Calculated properties

Ca3STe2 (P63/mmc) was studied in PBEsol, where its mean electron mass equals 0.44 m_e.
ordered ReS0.5Te1.5 (P-1) was studied in HSE06+D3, where its mean electron mass equals 1.05 m_e.